First-principles data

## SnTiSe$_{4}$ (No. 2)
rVV10 results
near-Fermi-level density of states (DOS, window half-width ≈ 0.4 eV): 0.437 states/eV per atom

## Na$_{2}$Co$_{2}$Ca$_{3}$BaN$_{2}$ (No. 69)
r2SCAN results
mean interatomic distance between calcium and its 2 nearest neighbouring atoms: 2.647 Å

## Sn$_{4}$IrLi (No. 69)
r2SCAN results
near-Fermi-level density of states (DOS, window half-width ≈ 0.4 eV): 0.204 states/eV per atom

## ordered Zn₀.₅Cd₀.₅S₀.₂₅Se₀.₂₅Te₀.₅ (P-4)
vdW-DF2 results
remark: doubtful: it includes the strain energy of another functional's geometry
formation enthalpy: -0.55 eV atom⁻¹